1. PtAgAu6 (space group P4/mmm): r2SCAN meta-GGA V_zz at the Ag nucleus -0.60 ×10²¹ V/m², EFG asymmetry parameter η at the Ag site 0.00
2. Cu4GeP10 (space group R3m, No. 160): r2SCAN meta-GGA electron effective mass in the ab plane 0.23 m₀, electron effective mass along the c axis 0.24 m₀
3. Ga4Rh2RuLa (space group R-3m, No. 166): r2SCAN meta-GGA product of resistivity and electron mean free path along the least favourable axis 66.1 ×10⁻¹⁶ Ω m²
4. Sr8In2Sn (space group C2/m): r2SCAN meta-GGA bulk modulus B 20 GPa